Simulation summary

AlN in P63mc, As on N's site at the I1 stacking fault on (0001), charge 0 by HSE06 on r2SCAN geometries (remark: not checked against measurements) → segregation energy at the site closest to the fault plane (negative = bound) -0.262 eV
CH2CH(ads) on IrSi(011) (b < a < c setting) with outermost Si layer by optB88-vdW//rev-vdW-DF2 (remark: the same calculation in rev-vdW-DF2 missed its lab check) → ΔE_f [CH4(g)/H2(g) reference] 1.80 eV
NaCl-type Al0.67Sc0.33N with calcium substituting for 4.17% of the cations and oxygen for 4.17% of the anions, zero pressure, one Al30Sc16Ca2N46O2 SQS by r2SCAN+rVV10 → average effective coordination number of Al 5.7, average length of bonds to Al 2.071 Å, average effective coordination number of Sc 5.9, average length of bonds to Sc 2.170 Å, average effective coordination number of Ca 5.9, average length of bonds to Ca 2.244 Å
bromellite (beryllium oxide), P dopant on a Be site (P_Be), defect charge of +3 by GGA-PBEsol (remark: from a small supercell, whose images affect the defect strongly; the force constants are rough) → P–O stretching force constant for the 4 nearest O neighbors 28.5 eV/Å²
single adatom of Mo on Ta(110) with one quarter of its top-layer sites taken by Co by transition-state theory on PBEsol (remark: not checked against measurements; the adatom is metastable, as it's lower once it enters or rearranges the surface; the added element's arrangement is assumed; the prefactor is assumed, and may be tenfold off) → rate per path of the adatom exchange mechanism with a surface-layer atom at 25 °C 2e+09 s⁻¹, rate per path of the adatom exchange mechanism with a surface-layer atom at 100 °C 9.4e+09 s⁻¹, rate per path of the adatom exchange mechanism with a surface-layer atom at 250 °C 5.5e+10 s⁻¹, rate per path of the adatom exchange mechanism with a surface-layer atom at 400 °C 1.5e+11 s⁻¹
gas-phase reaction Al(CH3CH(CH2)CH3)2I → Al(CH3CH(CH2)CH3)(CH3)I + CH3CHCH2 by transition-state theory on r2SCAN-D4//PBE0-D3(BJ) with Lindemann falloff (remark: the same calculation in ωB97M-V missed its lab check on main-group rates) → log₁₀ of the unimolecular rate constant k_uni (s⁻¹) at 300 °C in 100 Pa of N2 1.2
gas-phase reaction Al(SH)3 → Al(SH)2 + SH by r2SCAN-D4//PBE0-D3(BJ) (remark: not checked against measurements) → bond dissociation enthalpy at 298 K 373.6 kJ mol⁻¹
cubic calcium fluoride, Ru dopant on a Ca site (Ru_Ca) by r²SCAN (remark: this charge state isn't settled) → minimum Ru–F interatomic distance in charge state +1 2.08 Å, Δr(Ru) from the lattice site, q = +1 0.00 Å, minimum Ru–F interatomic distance in charge state 0 2.35 Å, Δr(Ru) from the lattice site, q = 0 0.00 Å, minimum Ru–F interatomic distance in charge state -1 2.11 Å, Δr(Ru) from the lattice site, q = -1 1.28 Å
gaseous MoCl5(PH3) by ωB97M-V//PBE0-D3(BJ) → spin multiplicity of the ground state 2
loss of one H atom from adsorbed CH3CCH3 to the Ni/Si-terminated NiSi(111) surface, leaving CH3CCH2* and H* by r2SCAN+rVV10//rev-vdW-DF2 (remark: the same calculation in rev-vdW-DF2 missed its lab check) → energy barrier for the surface reaction from the adsorbed initial state 1.00 eV
dried a-SiO2 slab with a free OH coverage of 1.4 nm⁻² and strained Si exposed at the surface, surface Si atom (bonded to 4 O, and to O of the adsorbate; 1.1 Å below the adsorbate-free surface's top heavy atom; one of 2 alike) beside intact adsorbed Hf(OMe)4, coverage 0.69 × 10¹⁴ cm⁻² by HSE06 ΔSCF on r2SCAN+rVV10 geometries (remark: its lab check passed, but had no case like this; one small patch, and a learned potential made the glass; the surface is metastable, as it has a lower form; at best metastable, as a reacted form is lower) → BE(Si 2p3/2) relative to E_vac of the surface prior to adsorption (single-line experimental calibration) 109.25 eV, Si 2p3/2 BE shift from the substrate signal 0.40 eV
oxygen vacancy with 2 incorporated fluorine atoms near the interface of amorphous Al2O3 on amorphous InGaZnO4, within non-crystalline Al2O3, 5.1 Å from interface no. 1 by r²SCAN (remark: one site in one model; a nearby site is lower; a lower state of another sort isn't counted; a lower structure may be missing; not checked against measurements) → binding energy (positive if bound) relative to 2 separate atoms of interstitial F 4.2 Å into the amorphous Al2O3, Fermi level at the VBM of amorphous InGaZnO4 2.61 eV, E_B (bound if positive) relative to 2 separate interstitial F atoms at 4.2 Å in a-Al2O3, for E_F = E_midgap(a-InGaZnO4) 2.61 eV, binding energy, positive = bound, referenced to 2 separate F interstitial atoms 4.2 Å into the amorphous Al2O3, at E_F = E_C(a-InGaZnO4) 2.61 eV
an adlayer of OH on Al-terminated γ-TiAl(110), 1.37 nm² cell by RPBE//rev-vdW-DF2 (remark: not checked against measurements; the surface itself rearranges) → E_f per adsorbate at 15.3 nm⁻² (average, referenced to H2O(g) and H2(g)) -0.98 eV, E_f per adsorbate at 17.5 nm⁻² (average, referenced to H2O(g) and H2(g)) -0.90 eV, E_f per adsorbate at 18.3 nm⁻² (average, referenced to H2O(g) and H2(g)) -0.82 eV
[MoO2F4]³⁻(aq), distorted octahedral geometry, doublet spin state by ωB97M-V/SMD//B3LYP-D4 with no outer waters → partial charge on Mo from IAO population analysis 1.81 e, mean q_IAO per F ligand -0.74 e, mean intrinsic atomic orbital (IAO) charge per oxo group -0.92 e, integrated spin density on Mo 0.84
gas-phase dissociation Te(SMe)2 → Te(SMe) + SMe by ωB97M-V//ωB97X-D3(BJ) (remark: not checked against measurements) → BDE(0 K) 2.09 eV
H2(a) → 2 H(a) over Ir(111) predosed with F to 13.6 atoms/nm², lateral cell area: 1.03 nm² by rev-vdW-DF2 (remark: this method missed its lab check on clean surfaces' barriers; it binds differently on the clean surface; the clean surface's value is doubtful) → ΔE_TS relative to the clean surface (gas-phase reference for both) -0.58 eV